Formula; Symmetry; System; Theory; Remark; Result
alpha-Bi₂Se₃; -; Pd interstitial (Pdᵢ); DD-RSH-CAM; "a lower state may be missing; spin-orbit coupling matters here, and is left out; less sure for a partly filled d or f shell; a charge may not be stable; this method missed its lab check"; "transition level above valence band (+2/+1) 0.09 eV; transition level below conduction band (+2/+1) 0.66 eV"
ScAl₇N₈; Cm, no. 8; Ir substituting for Al (Ir_Al), alloy with ordered site occupancy, 2a crystallographic site with 4 adjacent nitrogen atoms, 1.91 Å away on average; DD-RSH-CAM; "spin-orbit coupling matters here, and is left out; less sure for a partly filled d or f shell"; "transition level above valence band (-1/-2) 4.55 eV; transition level below conduction band (-1/-2) 1.45 eV; transition level above valence band (-2/-3) 5.39 eV; transition level below conduction band (-2/-3) 0.62 eV"